First-principles data

DFT (PBE) predicts that lanthanum indium oxide (LaInO$_3$) [R$\bar{3}$c] (+2% uniaxial strain along [0001]) has an energy relative to the unstrained cell of 2.578 meV/atom and a uniaxial stress, positive in tension of 2.722 GPa. r2SCAN+rVV10 predicts that a two-dimensional (2D) nanosheet of Ge$_2$SeTe (+1% biaxial strain in its plane) has a mean distance to the nearest neighbour of 2.614 Å, a height between the outermost atoms of 8.746 Å, a shortest distance from Te to its first shell of neighbours of 2.756 Å and a longest distance from Te to its first shell of neighbours of 3.496 Å. DFT (PBEsol) gives Li2TaSbO6 [R-3] a formation energy of -2.23 eV per atom. LAK gives a two-dimensional (2D) nanosheet of TiSn$_2$S$_6$ (remark: doubtful: it includes the strain energy of another functional's geometry) a formation energy of -0.77 eV per atom. GLLB-SC gives Al2O3 [R3m] (+1.2% uniaxial strain along [0001]) an electron effective mass of 0.41 electron masses. r2SCAN meta-GGA gives TaAl$_2$ [P6$_2$22] (at 12 GPa) a density of states within about 0.2 eV of the Fermi level of 0.588 states/eV per atom. DFT (PBE) gives ScMn$_6$GaGe$_5$ [P$\bar{6}$m2] a volume of 14.2 Å³ per atom. r2SCAN meta-GGA predicts that TaTiRu$_3$Co$_3$ [P4mm] (-3% biaxial strain in the (001) plane) has a strain normal to the (001) plane of 3.713 %.